tetragonal AsScTe [P4/nmm], (100)-oriented surface, 3.9 Å thick film | PET-MAD-S 1.6 (machine-learned potential) | surface energy: 0.38 J/m^2
tetragonal Ba4Hf2S12TiZr [I4mm] | LDA (remark: doubtful: the gap is so narrow that the bands may be crossed or inverted) | calculated energy band gap: 0.11 eV
rhombohedral As6Ga3In4Sb [R3m], Sb(In)⁰ defect (site 4 of 4), 42-atom supercell | TM (remark: doubtful) | total magnetization of the cell: 0.250 μB | maximum local spin moment: 0.041 μB
tetragonal CdHg2Te4Zn [P-4m2], Va(Te)⁰ defect (next to 2 Hg and 2 Zn), 32-atom supercell | HSE03 | calculated largest spacing between adjacent energy levels near the Fermi level: 0.872 eV | calculated energy of the lowest unoccupied state relative to the highest occupied state: 0.872 eV
SrCuIn3 [I4mm], La substituting for Sr, 1 in 5 | r²SCAN+D3(BJ)-ATM+SOC | average DOS within approximately ±0.4 eV of the Fermi level: 0.371 states/eV per atom
KLaCdF6 [P-6] | RS-DDH | calculated energy band gap: 9.06 eV
HfPt2Ni [P4/mmm], Sc substituting for Hf, 1 in 8 | r2SCAN (remark: doubtful) | average DOS within approximately ±0.4 eV of the Fermi level: 0.238 states/eV per atom
Mg3Ru3Ga2B [P31m] | optB88-vdW | average DOS within approximately ±0.4 eV of the Fermi level: 0.543 states/eV per atom